Q: What does r²SCAN give for a regular Si-Si bond with added F near the interface of SiO2 on Si(001) (0.2 Å into the amorphous SiO2 from interface 2) (remark: one site in one model; not checked against measurements)?
A: The E_b vs. free F atom (E_F = E_V of Si, positive if bound) is 4.03 eV.

Task: estimate the r²SCAN result for an O vacancy with added F near the interface of amorphous SiO2 on amorphous InGaZnO4 (3.1 Å into the amorphous InGaZnO4 from interface 2) (remark: one site in one model; not checked against measurements).
Answer: binding energy E_b referenced to an isolated F atom, positive for a bound state, with the defect charge unchanged at +1 5.75 eV and binding energy E_b referenced to an isolated F atom, positive for a bound state, for the Fermi level at the conduction band minimum of amorphous InGaZnO4 5.66 eV

Q: What does r²SCAN give for O vacancy with added F near the amorphous Al2O3/amorphous InGaZnO4 interface (5.1 Å into the amorphous Al2O3 from interface 1) (remark: one site in one model; a nearby site is lower; a lower state of another sort isn't counted; a lower structure may be missing; not checked against measurements)?
A: The E_b(F) at E_F = E_V of a-InGaZnO4 (vs. free F atom, E_b > 0 means bound) is 4.73 eV, the energy released on binding a free F atom, with the Fermi level at mid-gap of amorphous InGaZnO4 is 5.48 eV and the binding energy E_b referenced to an isolated F atom, positive for a bound state, for the Fermi level at the conduction band minimum of amorphous InGaZnO4 is 6.24 eV.

Task: estimate the r²SCAN result for O vacancy with added F near the amorphous Al2O3/amorphous InGaZn4O7 interface (5.2 Å into the amorphous Al2O3 from interface 1) (remark: one site in one model; a nearby site is lower; a lower state of another sort isn't counted; includes a wider rearrangement of the stack; a lower structure may be missing; not checked against measurements).
Answer: E_b(F) at E_F = E_V of a-InGaZn4O7 (vs. free F atom, E_b > 0 means bound) 3.72 eV, energy released on binding a free F atom, with the Fermi level at mid-gap of amorphous InGaZn4O7 4.38 eV and binding energy E_b referenced to an isolated F atom, positive for a bound state, for the Fermi level at the conduction band minimum of amorphous InGaZn4O7 5.04 eV